[optB88-vdW//rev-vdW-DF2] decomposition of chemisorbed or physisorbed CH3NH to surface-bound CH2NH and H on Al/Rh-terminated RhAl(110) (remark: the same calculation in rev-vdW-DF2 missed its lab check): activation barrier from the adsorbed reactant = 0.88 eV